DFT results

single adsorbed Al atom on Al(111) surface-alloyed with Mo to 25% of the top layer by transition-state theory on r2SCAN+rVV10 with PBEsol's prefactor (remark: not checked against measurements; the slab's magnetism may be an artefact; the added element's arrangement is assumed; the prefactor is assumed, and may be tenfold off) → exchange rate per path with a surface atom at 25 °C 2.9e+08 s⁻¹, exchange rate per path with a surface atom at 100 °C 1.9e+09 s⁻¹, exchange rate per path with a surface atom at 250 °C 1.6e+10 s⁻¹, exchange rate per path with a surface atom at 400 °C 5.3e+10 s⁻¹
a single Au adatom on Mo(100) by transition-state theory on PBEsol (remark: the same calculation in r2SCAN+rVV10 missed its lab check on barriers; probably depends on the cell's size; the prefactor is assumed, and may be tenfold off) → exchange rate per path with a surface atom at 25 °C 7.9e-05 s⁻¹, exchange rate per path with a surface atom at 100 °C 0.14 s⁻¹, exchange rate per path with a surface atom at 250 °C 750 s⁻¹, exchange rate per path with a surface atom at 400 °C 87000 s⁻¹
Au/Cu(110) (single adatom, 1.5% biaxial compression) by transition-state theory on r2SCAN+rVV10 (remark: not checked against measurements; the prefactor is assumed, and may be tenfold off) → exchange rate per path with a surface atom at 25 °C 9.2e+06 s⁻¹, exchange rate per path with a surface atom at 100 °C 1e+08 s⁻¹, exchange rate per path with a surface atom at 250 °C 1.6e+09 s⁻¹, exchange rate per path with a surface atom at 400 °C 7.5e+09 s⁻¹